DFT results

We ran RPBE//rev-vdW-DF2 on the reaction MoHCp(CO)3(g) + 1/4 CH3CH2OH(g) → Mo(s) + 13/8 CH2CHCCH(g) + 1/4 CH3CHO(g) + 3/2 CO2(g) (remark: this method missed its lab check, putting depositions too far uphill) and found that its electronic reaction energy is 2.61 eV, its reaction free energy with each gas at 1 bar (200 °C) is 0.89 eV, its reaction free energy with each gas at 1 bar (300 °C) is 0.55 eV and its reaction free energy with each gas at 1 bar (400 °C) is 0.20 eV.
We ran optB88-vdW//rev-vdW-DF2 on the reaction 4/3 RuOF4(g) + 2/3 Si2H6(g) → Ru(s) + 1/3 RuO4(g) + 4/3 SiF4(g) + 2 H2(g) (remark: this method missed its lab check, putting depositions too far uphill) and found that its electronic reaction energy is -11.02 eV, its reaction free energy with each gas at 1 bar (200 °C) is -11.75 eV, its reaction free energy with each gas at 1 bar (300 °C) is -11.89 eV and its reaction free energy with each gas at 1 bar (400 °C) is -12.03 eV.